Computed values

Q: What does DFT-HSE06 give for a neutral vacant Ti site (Va(Ti)) in AlMoTi2 (P4/mmm, No. 123) (pure-element reservoirs, 32-atom supercell) (remark: doubtful: it includes the strain energy of another functional's geometry)?
A: The E_f is 4.00 eV.